## AuTaTi2 (P4/mmm)
r²SCAN results
ΔH_f: -0.25 eV/atom

## SSe2Zr2 (C2/m)
r²SCAN results
ΔH_f: -1.67 eV/atom

## GaIn3Ti4 (P4/mmm)
r²SCAN results
ΔH_f: -0.32 eV/atom

## La2InTe (Cmcm)
r²SCAN+rVV10 results
ΔH_f: -1.25 eV/atom

## AsLiRa (P63/mmc)
r²SCAN+rVV10 results
ΔH_f: -1.08 eV/atom

## F6GaGeTl (C2)
r²SCAN results
ΔH_f: -2.41 eV/atom

## LiNaPu2S4 (Cmcm)
r²SCAN results
ΔH_f: -1.88 eV/atom

## Au2BaCaSr (C2/m)
r²SCAN results
ΔH_f: -0.68 eV/atom

## Au4FRb6 (P4/mnc)
r²SCAN results
ΔH_f: -0.76 eV/atom

## Ge4IrLa2Pt3 (P-4m2)
r²SCAN results
ΔH_f: -0.98 eV/atom

## antiperovskite Mn3NZn
r²SCAN results
ΔH_f: -0.38 eV/atom

## PdSb2Sr (Cmcm)
r²SCAN+rVV10 results
ΔH_f: -0.81 eV/atom

## Cs2F6K3Tl (C2/m)
r²SCAN results
ΔH_f: -2.70 eV/atom

## Ca4K2O16Si4U (P-1)
r²SCAN results
ΔH_f: -3.17 eV/atom

## Ca2Ga3Pt4Zr (P-4m2)
r²SCAN results
ΔH_f: -0.97 eV/atom

## Al2BaGa2 (I4/mmm)
r²SCAN results
ΔH_f: -0.44 eV/atom